First-principles data

When the (01-12) surface of Ag2 Al7 Ca2 Sr1 (R-3m) (terminated by AgAl2 over Ca) is calculated with r2SCAN, the half the trace of the surface stress tensor (tensile positive) is 1.0 N/m.
When the (100) surface of C18H28Cl4N4O10S2Zn (P-1) (ending in H over H (out of CH2), half a plane of H, C, CH (out of CH2) and H) is calculated with r²SCAN+rVV10, the half the trace of the surface stress tensor (tensile positive) is 0.1 N/m.
We ran r2SCAN on the (110) surface of Y4ZrN5 (I4/m) (ending in Y over N) and found that its half the trace of the surface stress tensor (tensile positive) is 1.3 N/m.
We ran r2SCAN on the (10-10) surface of D019 Sc3In (terminated by ScIn over 2 Sc) and found that its half the trace of the surface stress tensor (tensile positive) is 1.1 N/m.
When the (1 0 2) surface of Cd1 Mg2 S4 Zn1 (I-42m) (terminated by Cd1 Mg2 S4 Zn1 over Cd1 Mg2 S4 Zn1) is calculated with r2SCAN, the half the trace of the surface stress tensor (tensile positive) is 0.1 N/m.
When the (0 1 1) surface of Er1 Rh3 Si2 (Imma) (terminated by a half-occupied layer of Rh over Er) is calculated with r2SCAN, the half the trace of the surface stress tensor (tensile positive) is 1.2 N/m.
We ran r2SCAN on the (1 0 0) surface of cubic Laves phase SrPd2 (terminated by a half-occupied layer of Pd over Sr) and found that its half the trace of the surface stress tensor (tensile positive) is 1.4 N/m.
When the (1 1 0) surface of C1b MnPtSn (terminated by MnPtSn over MnPtSn) is calculated with r2SCAN, the half the trace of the surface stress tensor (tensile positive) is 0.3 N/m.
When the (1 1 4) surface of In4 Mg1 Sc3 (I4/mmm) (terminated by In4 Mg1 Sc3 over In4 Mg1 Sc3) is calculated with r2SCAN, the half the trace of the surface stress tensor (tensile positive) is 1.2 N/m.
We ran r2SCAN on the (11-20) surface of BaZn2F6 (P-31m) (ending in 2 F over F) and found that its half the trace of the surface stress tensor (tensile positive) is 0.4 N/m.
When the (0 0 1) surface of stannite-type CuZn2GaSe4 (terminated by a half-occupied layer of Zn over 2 Se) is calculated with r2SCAN, the half the trace of the surface stress tensor (tensile positive) is -0.1 N/m.
We ran r2SCAN on the (5 1 2) surface of Ca3 Hf1 N6 Zr2 (C2/m) (terminated by CaZrN2 (out of Ca3 Hf1 N6 Zr2) over Ca2HfZrN4 (out of Ca3 Hf1 N6 Zr2) and Ca3 Hf1 N6 Zr2) and found that its half the trace of the surface stress tensor (tensile positive) is 0.7 N/m.